Task: estimate the DFT (LDA) result for a tin dopant on a gallium site (next to 8 Ga and 4 Mg) in MgGa$_{6}$Al (space group P4/mmm) (4.17% Sn substitution).
Answer: density of electronic states g(E) within roughly 0.4 eV on either side of the Fermi level 0.373 states/eV per atom

Q: What does DFT-HSE06 give for the UCuPO(100) surface (space group P4/nmm) (3.7 Å thin film) (remark: doubtful)?
A: The E$_{vac}$ − E$_{CBM}$ is 3.45 eV.

Q: What does DFT-PBEsol give for ordered Ga$_{0.5}$Al$_{1.5}$NP (space group P3m1)?
A: The formation energy from the elements is -0.52 eV per atom.

Q: What does MS-PBEl give for the (101) surface plane of cobalt digermanide (CoGe$_{2}$) (space group I4/mcm) (9.4 Å thin film)?
A: The density of electronic states g(E) within roughly 0.2 eV on either side of the Fermi level is 0.572 states/eV per atom.

Task: estimate the DFT-PBEsol result for BaSr$_{2}$Ca$_{3}$ (space group P4/mmm).
Answer: density of electronic states g(E) within roughly 0.4 eV on either side of the Fermi level 1.442 states/eV per atom

Q: What does r²SCAN+D4 give for Cd$_{6}$Zn$_{2}$S$_{2}$AsSe$_{5}$ (space group P3m1) (far configuration) (remark: doubtful: it includes the strain energy of another functional's geometry)?
A: The pair interaction energy E$_{int}$ (negative values indicate attraction) is 0.048 eV.

Task: estimate the DFT-PBEsol result for a neutral Zn vacancy (next to 4 Se) in Mg2Zn2Se3Te (space group Cm) (32-atom cell, from the pure elements).
Answer: formation energy E$_{f}$ 3.35 eV

Q: What does DFT-HSE06 give for Zn$_{2}$CrAl$_{3}$O$_{8}$ (space group R$\bar{3}$m)?
A: The calculated largest energy gap near the Fermi level is 5.164 eV, the calculated ε(lowest unoccupied) − ε(highest occupied) is 5.164 eV and the largest on-site spin moment is 2.611 μ_B.

Task: estimate the DFT-PBEsol result for La4B2O3N2 (space group Cm).
Answer: mean nearest-neighbour distance of N 1.474 Å and mean nearest-neighbour distance of O 1.854 Å

Q: What does HSE12 give for BaCo$_{2}$B$_{2}$ (space group I4/mmm)?
A: The calculated E$_{gap}$ is 0.00 eV.

Task: estimate the DFT-PBEsol result for Mn$_{2}$CoNi$_{3}$Au$_{2}$N (space group Fmm2).
Answer: formation energy from the elements -0.06 eV per atom

Q: What does DFT-r2SCAN give for the neutral hydrogen interstitial in ordered Sc$_{0.2}$Al$_{0.8}$N (space group Cm) (supercell size: 50 atoms)?
A: The maximum change in position of a host atom is 0.151 Å.

Task: estimate the DFT-PBEsol result for ordered FeSbSe$_{0.25}$S$_{0.75}$ (space group P1) (remark: doubtful).
Answer: hole effective mass (harmonic mean over directions) 0.987 m0

Task: estimate the r²SCAN+rVV10 result for a mercury dopant on a copper site in stannite copper cadmium tin sulphide (space group I$\bar{4}$2m) (1 of 8 replaced).
Answer: substitutional energy 1.45 eV

Task: estimate the HSE03 result for a nitrogen dopant on an oxygen site (2-fold site) in hexagonal potassium lithium sulphate (1 of 24 replaced) (remark: doubtful: the run may have ended in a false, metastable or unconverged electronic or spin state).
Answer: calculated largest energy gap near the Fermi level 4.810 eV and calculated ε(lowest unoccupied) − ε(highest occupied) 0.000 eV

Q: What does DFT-HSE06 give for a phosphorus dopant on an oxygen site in BNbO$_{4}$ (space group F$\bar{4}$3m) (1 of 16 replaced) (remark: doubtful: it includes the strain energy of another functional's geometry)?
A: The substitutional energy is 6.19 eV.